DFT results

HSE06@PBE predicts that a sheet of SnGeSb4Te8 (Cm) (1 layer) (remark: doubtful) has an E_vac − E_VBM of 4.7 eV.
LDA+U predicts that a 2D slab of rhombohedral Ge1 O3 Ti1 (#148) (layer count 1) has an E_vac − E_VBM of 5.9 eV.